## Cs$_2$HgTe$_2$ in Ibam, no. 72
PBEsol+D3 results
remark: doubtful: it includes the strain energy of another functional's geometry
E$_{form}$: -0.90 eV atom⁻¹

## Rb$_2$PdH$_4$ in P4$_2$/mnm, no. 136
GGA-PBEsol results
E$_{form}$: -0.31 eV atom⁻¹

## Nb$_4$Co$_4$SiGe$_3$ in P-43m, no. 215
OFR2 results
E$_{form}$: -0.60 eV atom⁻¹

## SrCa$_2$Ga$_2$ in I4/mmm, no. 139
r2SCAN+SOC results
remark: doubtful: it includes the strain energy of another functional's geometry
E$_{form}$: -0.34 eV atom⁻¹

## Ti$_2$WCo$_3$Ge$_3$ in Amm2, no. 38
GGA-PBEsol results
E$_{form}$: -0.47 eV atom⁻¹

## ordered Rb$_{0.25}$K$_{0.75}$Cl$_2$ in P1, no. 1
r²SCAN results
remark: doubtful: it includes the strain energy of another functional's geometry
E$_{form}$: -1.53 eV atom⁻¹

## MgPdAu$_6$ in I4/mmm, no. 139
HSE06 results
remark: doubtful: it includes the strain energy of another functional's geometry
E$_{form}$: -0.28 eV atom⁻¹

## ZrTiNbN$_3$ in I4mm, no. 107
r²SCAN results
E$_{form}$: -1.68 eV atom⁻¹

## Ta$_2$RuPdSn$_2$ in I-42d, no. 122
HSE06 results
E$_{form}$: -0.41 eV atom⁻¹

## Ga6As5N in P31m
GGA-PBEsol results
E$_{form}$: -0.28 eV atom⁻¹

## SrNi$_2$Ga$_2$ in I4/mmm, no. 139
LDA results
remark: doubtful: it includes the strain energy of another functional's geometry
E$_{form}$: -0.40 eV atom⁻¹

## Zn$_3$CdHgSeTe$_4$ in Pm, no. 6
PET-OMat-S (machine-learned potential) results
E$_{form}$: -0.41 eV atom⁻¹

## MnGaSi in I4/mmm, no. 139
GGA-PBEsol results
E$_{form}$: -0.32 eV atom⁻¹

## Pt$_2$AuZn$_6$ in C2/m, no. 12
BEEF-vdW results
remark: doubtful: it includes the strain energy of another functional's geometry
E$_{form}$: -0.29 eV atom⁻¹

## ScCoGe in P-62m
HSE06 results
remark: doubtful: it includes the strain energy of another functional's geometry
E$_{form}$: -0.54 eV atom⁻¹

## VNi$_2$Al in P4/mmm, no. 123
HSE06 results
remark: doubtful: it includes the strain energy of another functional's geometry
E$_{form}$: -0.35 eV atom⁻¹